Simulation summary

We ran harmonic transition-state theory on r2SCAN+rVV10//rev-vdW-DF2 on the reaction MoO2I2* → MoO2I* + I* on Mo(111) (remark: the same calculation in rev-vdW-DF2 missed its lab check on barriers; a pose with a barely broken bond is lower; it probably has a faster way to split) and found that its lg(k_rev/s⁻¹) at 300 °C, site-normalised, unit coverages is 5.4. When aqueous [Ru(C2O4)2(H2O)2]²⁻ (octahedral, singlet, ligand bound by 4 carboxyl O; ligand, in any protonation state: oxalate) is calculated with B3LYP-D4/C-PCM with 12 explicit outer waters, the average Ru–O(carboxyl) bond length is 2.091 Å, the average Ru–OH₂ bond length is 2.167 Å, the total number of HBs donated to the outer solvating waters is 3 and the H-bond count with outer waters (solute as acceptor) is 11. When the etch step (*Si)2(*SiCl)SiCl + HCl(g) → (*Si)2SiCl2 + *SiHCl (HCl breaking the Si-Si dimer bond; doped with As; As in place of a subsurface Si, two bonds from the site) on Si(100)(2×1) with two Cl atoms per dimer (one on each Si) (1.18 nm² cell) is calculated with r2SCAN+rVV10 (remark: a state is metallic, and so sensitive to the k-mesh; for very heavy doping, and the dopant's effect is uncertain by about 0.1 eV), the outward dipole moment of the cell with the products adsorbed, relative to the unreacted surface is 0.01 e Å. We ran r2SCAN+rVV10 on the reaction Cl* + H* → HCl(g) (recombinative desorption) at the two atoms of one dimer (Ge-Cl and Sn-H) on 2×1-reconstructed Ge(001), otherwise Cl-terminated (2.56 nm² cell) and found that its ZPE correction to the barrier is -0.08 eV and its ΔZPE of reaction (to separated products) is -0.04 eV. We ran HSE06 on r2SCAN geometries on an In atom (bonded to 5 O; to 6 O without the defect; 3.92 Å from the defect) at an O vacancy holding one H (charge -1; as H on metal; the missing O was bonded to 4 In; nearest metals In at 1.9 Å, In at 2.0 Å, In at 2.3 Å, In at 2.9 Å and Zn at 3.7 Å) in amorphous InZnO_x (In/Zn = 5/1) (remark: such values missed their lab check, which had only other elements; a learned potential made the glass; it may ionize in a larger cell; metals trap two of the electrons, and in HSE06 such forms are almost never as stable as charge +1) and found that its QCC C_Q for In-115 is -301 MHz. We ran ωB97M-V/SMD//B3LYP-D4 on the third intermediate in the aqueous cleavage of the Si-Si bond of SiF3-SiH2SiH3 (a cluster model of silicon) by OH⁻ (3 further explicit waters, etchant at 1 mol/L, associative path; at this point: with the bond broken and a new group on the center) and found that its partial charge on the central Si from IAO population analysis is 2.11 e, its IAO partial charge of the leaving silicon atom is -0.36 e and its Si-O Wiberg bond order (new bond) is 0.89. We ran r2SCAN+rVV10//rev-vdW-DF2 on H₂O₂(ad) → OOH(ad) + H(ad) on EtCp/Rh(111) (EtCp precoverage 1.9 × 10¹⁴ cm⁻²) (1.57 nm² cell) (remark: the same calculation in rev-vdW-DF2 missed its lab check on clean surfaces' barriers; the slab's lower magnetic state isn't used; a reactant or product has no intact minimum; the clean surface's cell may differ in width; the clean surface's value is doubtful) and found that its transition-state energy relative to that on the clean surface, both referenced to the gas phase is 0.15 eV. When an F atom (in F3Si; bonded to Si, and to Ta of the surface; one of 2 alike) of reacted SiF4 (split into F3Si (on Ta) and F (on Ta)) on bare Ta(110) (coverage 0.81 per nm²) is calculated with r2SCAN ΔSCF on r2SCAN+rVV10 geometries (remark: its lab check passed, but had no case like this; other products may be lower), the F 1s core-level binding energy relative to EF (calibrated against one experimental peak) is 685.87 eV. When AlH(CH₃)₂_ads + CuI_ads → AlH(CH₃)₂I_ads + Cu_ads on mixed Al/Cu-terminated θ-CuAl₂(101) is calculated with optB88-vdW//rev-vdW-DF2 (remark: this method puts whole depositions too far uphill; a bond is so stretched that an adsorbate may be little more than its pieces), the reaction energy with each species adsorbed separately is -0.05 eV. We ran r2SCAN on the carbon-carbon pair (C_O–C_O) in ferroelectric orthorhombic HfO₂ (charge 0, at a 4-fold site of O, C1 symmetry, local vibrational mode: the highest of 2, mainly a stretch of C-C) (remark: its lab check passed, but had no case like this) and found that its harm. freq. is 1368 cm^-1 and its ω_harm (both defect ¹²C → ¹³C) is 1314 cm^-1. We ran r2SCAN ΔSCF on r2SCAN+rVV10 geometries on a surface Ir atom (bonded to 9 Ir, and to N of the adsorbate; 0.1 Å above the adsorbate-free surface's top heavy atom; one of 2 alike) beside the adsorbed product of the step Ti(NMe2)4 → Ti(NMe2)3* + NMe2* on adsorbate-free Ir(111) (coverage 0.98 per nm²) (remark: its lab check passed, but had no case like this; the product may have lower forms) and found that its Ir 4f7/2 core-level binding energy relative to EF (calibrated against one experimental peak) is 60.53 eV, its Ir 4f7/2 binding energy shift relative to the substrate peak is -0.28 eV, its Ir 4f7/2 BE shift from the substrate line (initial-state part only) is -0.33 eV and its final-state component of the Ir 4f7/2 CLS (referenced to the substrate line) is 0.05 eV. We ran HSE06 ΔSCF on r2SCAN geometries on a Ga atom (with a share of the trapped electrons; neighbours O at 1.88, 1.89 and 1.93 Å; nearest metal Zn at 2.51 Å; 1.76 Å from the defect) at an O vacancy (charge 0; the missing O was bonded to 2 In and 1 Ga; nearest metals Zn at 1.5 Å, Ga at 1.8 Å, In at 2.2 Å, In at 2.4 Å and In at 3.7 Å) in amorphous oxide with a metal composition of In:Ga:Zn = 1:2:1 (remark: not checked against measurements; a learned potential made the glass) and found that its Ga 2p XPS binding energy shift vs. the mean over Ga atoms in the defect-free film is -0.25 eV. When the band of the skeletal bend at C bonded to Mo and O (mixed with the skeletal bend at Mo bonded to five C and four Cu; the 2nd highest in wavenumber of 3 such; 4 modes per cell) at the reacting site after the step Mo(CO)6 → Mo(CO)5* + CO* on adsorbate-free Cu(111) (0.9 nm² cell) is calculated with PBEsol (remark: such values missed their lab check in r2SCAN+rVV10; the product may have lower forms), the intensity-weighted ⟨ν̃_harm⟩ is 472 cm^-1. When Al_Zn point defect close to the interface of amorphous Al₂O₃ on amorphous InGaZn₄O₇ (2.4 Å into the amorphous InGaZn4O7 from interface 2, at a site bonded to 4 O, Fermi level at the VBM of amorphous InGaZn4O7, against fcc Al and hcp Zn) is calculated with HSE06 (remark: one site in one model; a hybrid's energy for a metal is a doubtful reference; not checked against measurements), the formation energy, charge state +1 is -6.05 eV. When a free-standing 1.04 nm diameter [100] nanowire of TiSi2 (Cmcm) (21 atoms per repeat, as Ti7Si14, 300 K, current along the wire) is calculated with r2SCAN (remark: not checked against measurements), the ballistic conductance G with a rigid -0.2 eV shift of the Fermi level is 6.64 G₀, the ballistic conductance G with a rigid -0.1 eV shift of the Fermi level is 7.21 G₀, the ballistic conductance G with a rigid +0.1 eV shift of the Fermi level is 5.45 G₀ and the ballistic conductance G with a rigid +0.2 eV shift of the Fermi level is 2.70 G₀. When SiH₂I₂* dissociation into SiH₂I* and I* on Si-terminated NiSi₂(111) with 7.8 preadsorbed Cl atoms per nm² (1.15 nm² cell) is calculated with r2SCAN+rVV10//rev-vdW-DF2 (remark: the same calculation in rev-vdW-DF2 missed its lab check on clean surfaces' barriers; the surface itself rearranges; the layer rearranges into a higher form than its reference, and a lower one may exist; the barrier may be too high, as the path starts above the reactants' lowest state), the reverse activation barrier from the separately adsorbed products is 1.03 eV.